With vdW-DF-C09, we obtain for the (111) surface of L12 Ni3Fe [Pm-3m] (6.0 Å film) a work function of 5.1 eV.

Calculations on ZrTi3S5O3 [Amm2] with MACE-MPA-0+D3(BJ) (machine-learned potential) yield an energy of formation of -2.0 eV/atom.

Calculations on wurtzite indium arsenide(10-10) surface [P6_3mc, no. 186] (14.9 Å thick film) with DFT (PBEsol) yield a surface energy of 0.5 J/m2. Experimentally, InAs (F-43m) has a surface energy of 0.43 J/m² (single crystal, (110) face, indentation).

Calculations on TiNbN2(11-20) surface [P3m1, no. 156] (6.4 Å thick film) with DFT (PBE) yield a density of states within about 0.2 eV of the Fermi level of 0.592 states/eV per atom.

With HSE06@PBE, we obtain for SnSSe(110) surface [Imma, no. 74] (10.6 Å thick film) a calculated smallest direct gap of 1.363 eV.

With PBE+D3(BJ), we obtain for Bi2Sb2Se3Te3 [Cm, no. 8] (remark: doubtful: the gap is so narrow that the bands may be inverted) a hole mass (harmonic mean over directions) of 0.096 m_e.

With AM05, we obtain for neutral interstitial O (O_i) in aluminum niobate [I-4m2, no. 119] (30-atom supercell, elemental reference states) (remark: doubtful: it includes the strain energy of another functional's geometry) a defect formation energy of 0.9 eV.

With r2SCAN+D3(BJ), we obtain for Zr on the Ti site (Zr_Ti) (site 7 of 7) in ordered Hf0.125Ti0.875Si [Pm, no. 6] (1 out of 14) a density of states within about 0.4 eV of the Fermi level of 0.361 states/eV per atom.

With DFT (PBEsol), we obtain for a neutral vacant In site (Va_In) in a sheet of ordered In0.5Ga0.5S (36-atom supercell, elemental reference states) a defect formation energy of 2.7 eV.

With DFT (PBE), we obtain for InGa2As3(110) surface [Cmc2_1, no. 36] (12.0 Å thick film) an electron affinity of 4.0 eV.

With DFT (PBE), we obtain for ordered GaAs0.5P0.5(010) surface [Cm, no. 8] (17.6 Å thick film) (remark: doubtful: it includes the strain energy of another functional's geometry) a surface energy of 0.6 J/m2.

Calculations on SnSi2C3(100) surface [Imm2, no. 44] (9.7 Å thick film) with DFT (PBE) yield a calculated smallest direct gap of 0.664 eV.